{"compound": "(100) Pb4 Se5 Sn1 surface", "space_group": "C2/m", "system": "6.2 Å thick film", "method": "r2SCAN+rVV10", "electron affinity [eV]": 3.92}